Sc2In2S [No. 166], (11-20) surface plane, 7.0 Å thin film by EV93 (remark: doubtful) → electronic density of states near the Fermi level (within about 0.2 eV) 0.679 states/eV per atom
Ag5Zn2Ga4 [No. 12], (100) surface plane, 9.2 Å thin film by DFT-LDA → electronic density of states near the Fermi level (within about 0.2 eV) 0.382 states/eV per atom
CuClI [No. 2], (100) surface plane, 16.2 Å thin film by HISS → electronic density of states near the Fermi level (within about 0.2 eV) 0.549 states/eV per atom
Ta2Te3 [No. 12], two-dimensional crystal, layer number N = 1 by rVV10 → electronic density of states near the Fermi level (within about 0.2 eV) 0.442 states/eV per atom